- Si0.5Ge0.5(100)-(2×1), with one H on each dimer atom, then modified (H replaced by F: 3.3 per nm²), recoil ejection of F from the surface, topmost F, bonded to 1 surface Si atom, initial velocity along the outward normal, 1.22 nm² supercell, T = 0 K: r2SCAN meta-GGA (remark: Bader's method divides the host's own bonds unreliably) mean Bader charge of the Si bonded to it (before the kick) 1.11 e
- Si, N interstitial, spin state with total moment 1 μB for defect charge 0 and 0 μB for defect charge -1, metastable form of the defect at charge 0: HISS (remark: such values missed their lab check) vertical emission energy if radiative (electron capture at charge 0) 0.71 eV, vertical photoionization energy (electron release from charge -1) 1.04 eV, vertical emission energy if radiative (hole capture at charge -1) 0.38 eV, vertical photoionization energy (hole release from charge 0) 0.72 eV
- Sc- and F-doped o-ZrO₂ (Pca2₁), Sc on 6.25% of cation sites and F on 3.12% of anion sites, no applied stress, Zr₃₀Sc₂O₆₂F₂ quasirandom supercell (one configuration), homogeneous reversal via polar-spacer layer interchange: r2SCAN+rVV10 mean travel of the anions relative to the cations 0.564 Å, effective charge of an anion over its travel -1.93 e
- gas-phase electron-impact dissociative ionization (LiI)2 + e⁻ → LiI⁺ + LiI + 2e⁻: B2GP-PLYP-D3(BJ)//ωB97X-D3(BJ) (remark: not checked against measurements) thermochemical threshold energy at 0 K 10.19 eV
- hydroxylated monoclinic ZrO2(-111), with 4.5 bridging OH per nm², reaction O-[C4H12NSi]* + Ru(EtCp)2 → O-Ru(EtCp)* + [C4H12NSi]EtCp* (Ru(EtCp)2 = bis(ethylcyclopentadienyl)ruthenium) at a full inhibitor layer of bis(dimethylamino)dimethylsilane (bound by SiMe2(NMe2)2 + H* → SiC4H12N* + C2H7N; 2.3 per nm²), less one molecule per cell,, 1.33 nm² cell: r2SCAN+rVV10 (remark: not checked against measurements; from a constrained structure, not a true saddle) transition-state energy (relative to the separated reactants) 5.70 eV, activation barrier (from the adsorbed state) 6.88 eV
- Pt⁺ production in the gas phase through e⁻ + PtO → Pt⁺ + O + 2e⁻: CCSD(T)//ωB97X-D3(BJ) (remark: not checked against measurements; a large triples correction; includes a large, rough spin-orbit shift) thermochemical threshold energy at 0 K 12.90 eV
- monoclinic HfO₂ (P2₁/c, no. 14), Re-for-Hf substitution, global-minimum configuration found for each charge state: HSE06 hybrid DFT (remark: the supercell may bias an open shell's anisotropy; not checked against measurements) change in formation energy at a hydrostatic volume change of -1.5% (charge 0) -6 meV, change in formation energy at a hydrostatic volume change of +1.5% (charge 0) 12 meV, change in formation energy at -2% biaxial strain in the (001) plane (charge 0) -156 meV, change in formation energy at +2% biaxial strain in the (001) plane (charge 0) 124 meV, change in formation energy at -1% strain under uniaxial stress along [100] (charge 0) 5 meV, change in formation energy at +1% strain under uniaxial stress along [100] (charge 0) -4 meV
- 4H-SiC(0001), with one H on each top Si atom, (dimethylamino)trimethylsilane adsorbed, 0.98 nm² cell, gas at 10 Pa: transition-state theory on HSE06-D3(BJ)//r2SCAN+rVV10 (remark: not checked against measurements; on the hexagonally stacked one of this polytype's two terraces) log10 of the equilibrium fractional coverage by the intact molecule, ignoring reactions (250 °C) -7.9
- a-Ga-Zn-O (cation ratio Ga:Zn = 5:1), O atom (bonded to 4 Ga; 3.63 Å from the defect) at interstitial H (charge -1; as H on metal; nearest metals Ga at 1.6 Å, Ga at 2.5 Å, Ga at 2.8 Å, Ga at 3.0 Å and Ga at 3.3 Å): r2SCAN meta-GGA (remark: such values missed their lab check; a learned potential made the glass; usually not the lowest form at this charge) quadrupole coupling C_Q of ¹⁷O 2.27 MHz, field-gradient asymmetry η 0.53
- wurtzite Al0.75Sc0.25N with La on 4.17% of the cation sites, stress-free, one quasi-random Al34Sc12La2N48 cell, uniform polarization reversal through the layered hexagonal structure: r2SCAN+rVV10 (remark: this method missed its lab check; real films switch at far lower fields) intrinsic coercive field from the path's steepest slope (forward) 20.9 MV/cm, intrinsic coercive field from the path's steepest slope (backward) 20.2 MV/cm
- gas-phase reaction Rh(dmap)3 → Rh(dmap)2 + dmap, dmap: 1-dimethylamino-2-propoxo: r2SCAN-D4//PBE0-D3(BJ) (remark: not checked against measurements) bond dissociation enthalpy at 298 K 176.3 kJ/mol
- hydroxylated w-ZnO(0001) with a bridging OH coverage of 5.6 nm⁻², surface O atom (bonded to H and Zn, and to W of the adsorbate; 0.8 Å above the adsorbate-free surface's top heavy atom) beside the adsorbed product of the step O-H* + WF6 → O-WF5* + HF, adsorbate coverage of 0.92 per nm²: r2SCAN on r2SCAN+rVV10 geometries (remark: the slab has an unscreened polarization field; the product may have lower forms) Bader charge of O (ground state) -1.24 e
- gaseous W(CO)4(SMe2)⁻, doublet, anion of: tetracarbonyl(dimethyl sulfide)tungsten: ωB97X-D3(BJ) shortest W-C distance (center to ligand) 1.932 Å, longest W-C distance (center to ligand) 2.027 Å, W-S distance 2.507 Å, smallest C-W-C angle 90 degrees, largest C-W-C angle 162 degrees, smallest C-W-S angle 89 degrees
- In-O bond breaking by HF(aq) plus H₃O⁺(aq) in In₂O₃ modeled as an In(OH)F(H₂O)-OIn(OH)₂(H₂O) cluster, 3 additional explicit water molecules, 1 M preassociated etchant, incoming ligand binds to the metal first: PBE0-D3(BJ)/SMD//B3LYP-D4 (remark: this method missed its lab check; includes the metal's uptake of water; the metal may hold too few waters; forms with a further bridge, which can be much lower, were left out) Gibbs energy of the reactant complex relative to the separated reactants (25 °C) -95.4 kJ/mol, Gibbs energy of the first transition state relative to the separated reactants (In-F forms, 25 °C) -78.0 kJ/mol, Gibbs energy of the intermediate relative to the separated reactants (with the bond whole and a new group other than water on the metal, 25 °C) -115.5 kJ/mol, Gibbs energy of the second transition state relative to the separated reactants (In-O breaks, 25 °C) -75.7 kJ/mol, Gibbs energy of the product complex relative to the separated reactants (25 °C) -87.9 kJ/mol
- α-cristobalite SiO₂(101) terminated by 4.9 non-geminal single silanol groups per nm², reaction O-H* + Hf(MeCp)2Me(OMe) → O-Hf(MeCp)Me(OMe)* + MeCpH (first ligand exchange), surface supercell of 1.63 nm²: r2SCAN+rVV10 zero-point correction to the activation barrier (from the adsorbed state) -0.05 eV, zero-point correction to the transition-state energy (relative to the separated reactants) -0.03 eV, zero-point correction to the adsorption energy before reaction 0.02 eV, zero-point correction to the reaction energy (from the separated reactants to the separated products) -0.06 eV
- clean Mo(110), reaction InCp → C5H4In* + H* (by C-H scission; InCp = (cyclopentadienyl)indium), supercell area of 1.12 nm²: RPBE//r2SCAN+rVV10 (remark: r2SCAN+rVV10 missed its lab check on barriers; a higher saddle may lie on the way; the adsorbed molecule has a nearly broken bond) activation barrier (from the adsorbed state) 0.41 eV
- bare amorphous InGaZnO4, etch step *In + *OH + HBr(g) → *In-Br + H2O(g) (HBr turning OH into H2O, with its Br going to In; once the site has reacted with 1 HBr), 1.16 nm² cell: ωB97M-V//r2SCAN+rVV10 (remark: not checked against measurements; one patch of a glass that a learned potential made; the reference surface relaxed to a lower form) adsorption energy before reaction (negative if bound) -0.55 eV
- threefold-coordinated Ga with a dangling bond, bonded to two Sb and one O, near the interface of Al₂O₃ on the Ga-terminated GaSb(001) surface, 0.0 Å into GaSb from interface 1 (cation-terminated top (001) face of GaSb, in contact with Al₂O₃): HSE06 hybrid DFT (remark: one site in one model; shallow levels aren't counted) stable charge with the Fermi level at the VBM of GaSb 1 e, stable charge with the Fermi level at the CBM of GaSb -1 e
- F interstitial in amorphous In-Ga-O (In:Ga = 1:5), site where it relaxes to a fluoride ion in the -1 charge state, F coordinated to Ga (2.00 Å) and In (2.22 Å), Fermi level at the CBM, relative to ½F₂: r2SCAN meta-GGA (remark: a learned potential made the glass; not checked against measurements; one site in one model) formation energy (charge -1) -3.15 eV
- pair of neutral Zr and Au atoms in vacuum, lowest-lying state found, central collision (b = 0), energy in the centre-of-mass frame: scalar-relativistic PBE0 (remark: not checked against measurements) distance of closest approach (at 1 eV) 1.955 Å, distance of closest approach (at 3 eV) 1.866 Å, distance of closest approach (at 10 eV) 1.685 Å, distance of closest approach (at 30 eV) 1.463 Å, distance of closest approach (at 100 eV) 1.198 Å, distance of closest approach (at 300 eV) 0.964 Å
- (0001) GaN capped with Al₂SiO₅, O atom (bonded to 1 Si at 1.66 Å and 1 Al at 1.71 Å with an angle of 145°; 1.2 Å into the amorphous Al2SiO5 from the interface at the N face (000-1) of GaN) in a stack: PBEsol ΔSCF on HSE06 geometries (remark: atoms' shifts narrowly missed their lab check; one small model of the interface) core-level O 1s binding-energy shift (relative to the mean line inside the amorphous Al2SiO5) -0.80 eV, initial-state part of the O 1s shift (relative to the mean line inside the amorphous Al2SiO5) -0.36 eV, final-state (screening) part of the O 1s shift (relative to the mean line inside the amorphous Al2SiO5) -0.44 eV
- wurtzite Al0.75Sc0.25N with Zr on 12.5% of the cation sites and compensating vacancies on 4.17% of the cation sites, stress-free, one quasi-random Al28Sc12Zr6N48 cell, single domain: HSE06 hybrid DFT (remark: not checked against measurements) elastic constant C11 284 GPa, elastic constant C12 157 GPa, elastic constant C13 124 GPa, elastic constant C33 194 GPa, elastic constant C44 111 GPa
- the gas-phase reaction GeCl2(OH)2 → GeCl2(OH) + OH: a collision-limit estimate on CCSD(T)//PBE0-D3(BJ) (remark: not checked against measurements) log10 of an upper bound on the high-pressure rate constant in s⁻¹ (200 °C) -28.5, log10 of an upper bound on the high-pressure rate constant in s⁻¹ (300 °C) -20.3, log10 of an upper bound on the high-pressure rate constant in s⁻¹ (400 °C) -14.6
- gaseous SbHF2, name: difluorohydridoantimony: CCSD(T)//ωB97X-D3(BJ) (remark: not checked against measurements) vertical ionization energy 10.89 eV, adiabatic ionization energy (the cation is rearranged) 9.31 eV, adiabatic electron affinity 1.01 eV, anion vertical detachment energy 2.81 eV
- amorphous Al₂O₃ with an OH coverage of 7.2 nm⁻², etch step *Al + *OH + HBr(g) → *Al-Br + H2O(g) (HBr turning OH into H2O), cell area 1.11 nm²: r2SCAN+rVV10 (remark: one patch of a glass that a learned potential made; other bonds change too; the surface is metastable, as it has a lower form) zero-point correction to the reaction energy (from the separated reactants to the separated products) 0.07 eV
- gas-phase oxidative addition Ru(PhEt) + CH3CH2I → Ru(C2H5)(PhEt)I, PhEt: ethylbenzene: PW6B95-D3(BJ) on a saddle from the learned potential OrbMol-v2 (remark: not checked against measurements; DFT didn't confirm this saddle; backside and radical paths weren't searched) transition-state electronic energy relative to the separated reactants (singlet path) -47.4 kJ/mol, transition-state electronic energy relative to the separated reactants (triplet path) -62.1 kJ/mol
- GaN, Ta-for-Ga substitution, q = +2, defect density 1×10²⁰ cm⁻³, without phonon-carrier scattering, orientational average: PBEsol (partly with r2SCAN force constants) + T-matrix and Boltzmann transport (remark: the same calculation in r2SCAN missed its lab check on dopants that give free carriers; the defect's scattering is probably a little low; from a small supercell, whose images affect the defect strongly) lattice thermal conductivity at 300 K (with only the defect's force-constant change) 152 W/(m K)
- the reaction Rh(CH2CHCH2)3* + O* → Rh(CH2CHCH2)2* + CH2CHCH2O* on Rh(111) precovered with 10.2 O per nm², 1.57 nm² cell: harmonic transition-state theory on rev-vdW-DF2 (remark: this method missed its lab check on clean surfaces' barriers; only an estimate, as no saddle converged; may be too fast, as any rise to the separated fragments isn't counted) log10 of the forward rate constant in s⁻¹ (200 °C, per site at unit coverages) 2.0, log10 of the forward rate constant in s⁻¹ (300 °C, per site at unit coverages) 4.0, log10 of the forward rate constant in s⁻¹ (400 °C, per site at unit coverages) 5.4
- NbAl3 (I4/mmm), O trapped at a vacancy of Al, the lowest of the inequivalent Al sites, O next to 4 Al and 1 Nb: r2SCAN meta-GGA (remark: not checked against measurements; includes the vacancy's move to another kind of site) binding energy of interstitial O to the vacancy (positive if they attract, without zero-point energy) 0.61 eV, binding energy of interstitial O to the vacancy (positive if they attract, with zero-point energy) 0.60 eV
- L12 AgPt₃ (Pm-3m, no. 221): r2SCAN + Boltzmann transport (remark: this method missed its lab check) phonon-limited resistivity at 295 K 9.07 μΩ cm, phonon-limited resistivity at 373 K 11.4 μΩ cm, phonon-limited resistivity at 673 K 19.6 μΩ cm
- a-WO₃ surface (4.1 OH nm⁻²) representing the native oxide of tungsten, bis(2,4-dimethylpentadienyl)ruthenium adsorbed, supercell area of 1.46 nm²: r2SCAN+rVV10 (remark: one patch of a glass that a learned potential made) change in the cell's dipole moment on adsorption (positive if its positive end points outward) 0.88 e Å, zero-point correction to the adsorption energy 0.06 eV, harmonic entropy of adsorption (250 °C, 1 bar) -191 J/(mol K)
- H-transfer step from adsorbed CH₃N(CH₂)CHC(CH₂)O to the Cu(111) surface, CH₃N(CH₂)CHC(CH₂)O* → CH₂N(CH₂)CHC(CH₂)O* + H*: optB88-vdW//rev-vdW-DF2 (remark: not checked against measurements) reaction energy (each species adsorbed separately) 0.64 eV